{"compound": "Pb2TiSnO6", "space_group": "P4/mmm", "method": "PBEsol", "remark": "doubtful", "conduction-band effective mass [m₀]": 0.70}
{"compound": "In2GaAl3P3As3", "space_group": "Cm", "method": "PBEsol", "conduction-band effective mass [m₀]": 0.10}